Calculated properties

Nb3WTi2C6 (space group P-3m1) by r²SCAN+SOC => computed band gap 0.00 eV
RbHg2InTe4 (space group I222, no. 23) by GGA-PBEsol => computed band gap 1.16 eV
α-TiAu, (001) plane strained biaxially by +1% by HSE => computed band gap 0.00 eV
CuMnO2 (space group R-3m) by HSE => computed band gap 0.00 eV
ordered Ta0.25Nb0.75B (space group Pm-3m, no. 221), [110] axis strained uniaxially by +0.8% by SG4 => computed band gap 0.00 eV
Ti3Ni3Ge2Si (space group Imm2, no. 44), in the Ti3Pt3Ge2Si lattice by HSE => computed band gap 0.70 eV
Rb3TaSeTe3 (space group R3m, no. 160) by TASK => computed band gap 2.38 eV
Sc3InAl2N6 (space group Amm2, no. 38), under uniaxial strain of +2.4% in the [010] direction, other dimensions fixed by HSE => computed band gap 1.86 eV
WCr2PtP (space group P4/mmm) by TM => computed band gap 0.00 eV
Ag2CuNTe4 (space group I-42m, no. 121) by LDA => computed band gap 0.00 eV
CsSbN2 (space group Fd-3m, no. 227), P = 1 GPa by GGA-PBEsol (remark: doubtful: the gap is so narrow that the bands may be crossed or inverted) => computed band gap 0.04 eV
BaSrTiSe4 (space group P2_1/m, no. 11) by GGA-PBEsol => computed band gap 1.63 eV
Fe4Pt3Mn (space group C2/m) by HISS => computed band gap 0.00 eV
MgAg2GeSe4 (space group C2, no. 5) by sX-LDA => computed band gap 1.42 eV
MnPtZn2 (space group I4/mmm, no. 139), P = 3 GPa by PBEsol+SOC => computed band gap 0.00 eV
NiCuAl (space group Imma), at 4.5 GPa by HISS => computed band gap 0.00 eV